Q: What does r²SCAN-L give for lead incorporated on the gallium sublattice (Pb_Ga) (5-fold site) in Ca2Zn4Ga3Al (C222) (1 of 9 replaced)?
A: The density of states within about 0.4 eV of the Fermi level is 0.321 states/eV per atom.